Calculated properties

Task: estimate the HISS result for an As dangling bond with one As, one Ga and one In back-bond near the Al2O3/As-terminated In0.5Ga0.5As(001) interface (1.4 Å into the In0.5Ga0.5As from interface 2, the lower As-terminated (001) face of In0.5Ga0.5As against Al2O3, total charge 0, reaction: As-F + H2O → As-OH + HF) (remark: one path at one site in one model; the bonds that change differ from those named; an end point may not be fully relaxed; the path dips below its end; the end differs between HSE06 and r2SCAN; not checked against measurements).
Answer: ΔE_rxn 0.84 eV

Task: estimate the HSE06 result for a Ge2O≡Si• center near the interface of HfO2/SiO2 with Si0.75Ge0.25(001) coherently strained to Si (0.4 Å into the Si0.75Ge0.25 from interface 4, the lower (001) face of Si0.75Ge0.25 against SiO2, total charge 0, reaction: Si-H + H2S → Si-SH + H2) (remark: one path at one site in one model; the products have a lower arrangement; not checked against measurements).
Answer: ΔE_rxn 0.48 eV

Q: What does r²SCAN give for near-interface V_O, SiO2 on Si-strained Si0.75Ge0.25(001) (0.1 Å into the amorphous SiO2 from interface 1, total charge +1, reaction: Si-H-Si → Si-Si + H on a nearby anion) (remark: one path at one site in one model; not checked against measurements)?
A: The ΔE_rxn is 0.83 eV.

Q: What does r2SCAN+rVV10 give for an unbroken Hf-O bond near the interface between amorphous HfO2 and a single WS2 layer (2.2 Å into the amorphous HfO2 from interface 1, total charge 0, reaction: Hf-O + HF → Hf-F + H-O) (remark: one path at one site in one model; the start was held apart, and is no minimum; not checked against measurements)?
A: The ΔE_rxn is -1.31 eV.

Q: What does HSE06 give for an O vacancy near the o-Hf0.5Zr0.5O2(100)/a-Al2O3 interface (5.9 Å into the orthorhombic Hf0.5Zr0.5O2 from interface 1, total charge 0, reaction: among the atoms of the O vacancy + H2, a step that breaks Zr-H and Hf-H and forms Hf-H) (remark: one path at one site in one model; the start was held apart, and is no minimum; not checked against measurements)?
A: The ΔE_rxn is -0.83 eV.

Q: What does HSE06 give for an In dangling bond (backed by two P and one O) near the interface of HfO2 on In-terminated InP(001) (0.9 Å into the InP from interface 2, the lower cation-terminated (001) face of InP against HfO2, total charge +1, reaction: In-H → bare In + H in a nearby bond) (remark: one path at one site in one model; an end point may not be fully relaxed; the path dips below its start; the products have a lower arrangement; not checked against measurements)?
A: The ΔE_rxn is -0.40 eV.

Q: What does RPBE give for a non-defective Al-O bond near the Al2SiO5-on-GaN(0001) interface (1.4 Å into the amorphous Al2SiO5 from interface 1, the Ga face, (0001), of GaN against Al2SiO5, total charge 0, reaction: among the atoms of Al-O + HF, a step that breaks O-H, O-Al, O-Al, Al-F, Al-O and Al-F and forms O-H, Al-O, Al-F and Al-O) (remark: one path at one site in one model; an end point may not be fully relaxed; the path dips below its end; not checked against measurements)?
A: The ΔE_rxn is 0.23 eV.

Task: estimate the HSE06 result for a threefold-coordinated Ga atom with one dangling bond and three N neighbours, near the interface between SiO2 and the polar faces of Al0.25Ga0.75N (0.6 Å into the Al0.25Ga0.75N from interface 1, the metal face, (0001), of Al0.25Ga0.75N against SiO2, total charge 0, reaction: among the atoms of Ga• + NH3, a step that breaks Ga-N and N-H and forms Al-N and Ga-H) (remark: one path at one site in one model; the molecule starts bonded to another atom; an end point may not be fully relaxed; the path dips below its start; not checked against measurements).
Answer: ΔE_rxn 0.91 eV

Q: What does r²SCAN give for an N dangling bond (backed by two Si and one Ga) near the interface of Si3N4 on the polar faces of Al0.25Ga0.75N (1.4 Å into the amorphous Si3N4 from interface 1, the metal face, (0001), of Al0.25Ga0.75N against Si3N4, total charge 0, reaction: N-H → bare N + H on a nearby anion) (remark: one path at one site in one model; not checked against measurements)?
A: The ΔE_rxn is 0.99 eV.

Task: estimate the HSE06 result for an O vacancy near the interface of monoclinic-phase HfO2(001) on an amorphous SiO2 layer (0.8 Å into the monoclinic HfO2 from interface 2, total charge 0, reaction: among the atoms of the O vacancy + H2, a step that forms Hf-H) (remark: one path at one site in one model; the start was held apart, and is no minimum; not checked against measurements).
Answer: ΔE_rxn -1.67 eV

Task: estimate the HSE06 result for a regular Si-O bond near the interface of amorphous La2O3 on amorphous SiO2 (2.7 Å into the amorphous SiO2 from interface 1, total charge 0, reaction: among the atoms of Si-O + HF, a step that breaks La-F, La-O, La-O, La-O, La-F, O-Si and O-H and forms La-O, La-O, La-O, La-O, La-H, O-H and Si-F) (remark: one path at one site in one model; may include a change elsewhere in the stack; not checked against measurements).
Answer: ΔE_rxn 0.47 eV

Task: estimate the RPBE result for a near-interface Si dangling bond (two C and one O back-bonds) at SiO2/3C-SiC(001) (0.8 Å into the 3C-SiC from interface 1, total charge 0, reaction: Si• + H2 → Si-H + H) (remark: one path at one site in one model; the reactants have a lower arrangement; the products have a lower arrangement; the same calculation in HSE06 missed its lab check).
Answer: ΔE_rxn 0.87 eV

Task: estimate the r²SCAN result for a regular Si-Ge bond near the interface of SiO2 on Ge(001) (0.2 Å into the amorphous SiO2 from interface 2, total charge +1, reaction: Si-H-Ge → Si-Ge + H on a nearby anion) (remark: one path at one site in one model; an end point may not be fully relaxed; the path dips below its end; the products have a lower arrangement; not checked against measurements).
Answer: ΔE_rxn 0.44 eV

Q: What does HSE06 give for N-vacancy defect near the interface between HfO2 and GaN(0001) (6.2 Å into the GaN from interface 2, the N face, (000-1), of GaN against HfO2, total charge +2, reaction: H in the N vacancy → the vacancy + H on a nearby anion) (remark: one path at one site in one model; an end point may not be fully relaxed; the path dips below its end; the products have a lower arrangement; not checked against measurements)?
A: The ΔE_rxn is 1.41 eV.

Task: estimate the r²SCAN result for a regular Si-O bond near the interface of Si4O5N2 on Si(001) (1.4 Å into the amorphous Si4O5N2 from interface 1, total charge 0, reaction: among the atoms of Si-O + H2, a step that breaks H-H and forms Si-H and O-H) (remark: one path at one site in one model; the products have a lower arrangement; not checked against measurements).
Answer: ΔE_rxn 1.63 eV

Q: What does r²SCAN give for a threefold-coordinated Ga atom with one dangling bond and three N neighbours, near the interface between SiO2 and the polar faces of GaN (0.7 Å into the GaN from interface 1, the Ga face, (0001), of GaN against SiO2, total charge 0, reaction: among the atoms of Ga-H + NH3, a step that breaks Ga-H and N-H and forms Ga-N and H-H) (remark: one path at one site in one model; not checked against measurements)?
A: The ΔE_rxn is 1.22 eV.